First-principles data

formula & symmetry & method & result \\
\hline
ordered SrCaMgSb$_{0.5}$As$_{0.5}$P & Cm & hybrid DFT (HSE06) & average bond length from P to its 6 closest atoms 2.899 Å; average bond length from Sb to its 6 closest atoms 3.097 Å \\
BiIn$_2$PO$_8$ & Immm & DFT (r2SCAN) & average bond length from P to its 6 closest atoms 1.761 Å \\